Computed values

| Formula | Theory | Net moment [μB per atom] | experimental value |
|---|---|---|---|
| CdCr2Se4 spinel | B3LYP | 0.86 | saturation moment per atom 0.803 μB (spinel) |